LaZn2PN4 [I-42m], (101) surface, ending in half a plane of La over N by r²SCAN => perpendicular relaxation of the outermost lanthanum atoms away from the slab's central plane -0.18 Å
(31-1)-oriented Pb2(SO4)F2 surface [C2/c], PbO3F termination above S by r²SCAN => half the trace of the surface stress tensor (tensile positive) 0.7 N/m
(001)-oriented NdRhSi2 surface [Cmcm], NdRhSi2 termination above NdRhSi2 by r²SCAN => surface energy σ 1.35 J m-2
Bi2Pt2O7 [Fd-3m], fluorine-on-oxygen substitution, Wyckoff 8a, (x, y, z) = (0.12, 0.12, 0.12), μi fixed by the compound's decomposition products by r2SCAN with HSE06 band edges (remark: further charges may be stable) => formation energy for EF in the middle of the band gap 1.07 eV
Rb2SbB3O8 [P2_1/c], oxygen vacancy, atomic position 4e: 0.05, 0.65, 0.71 by DD-RSH-CAM => (2+/+) double donor level above the valence band 4.27 eV, (2+/+) double donor level below the conduction band 4.03 eV, (+/0) donor level above the valence band 4.47 eV, donor ionization energy (+/0) 3.83 eV
YbSe2 [P4/nmm] by r²SCAN => average volume per atom 22.7 Å³ per atom
K2TiO3 [Cmcm], chromium-on-titanium substitution by r2SCAN with HSE06 band edges => spectral width of the emission at T = 300 K (e⁻ capture, initial q = +1) 0.75 eV
PdAs2O6 [P-31m], (0001) surface, ending in half a plane of Pd over 3 O by r²SCAN => local magnetic moment of the topmost Pd atoms 1.10 μ_B